First-principles data

tetragonal Y4Ru3In [P4/mmm]; DFT-r2SCAN; Y 4d PDOS at EF (states/eV/Y atom): 0.41; Ru 4d PDOS at EF (states/eV/Ru atom): 0.47; In 5s PDOS at EF (states/eV/In atom): 0.058; In 5p PDOS at EF (states/eV/In atom): 0.45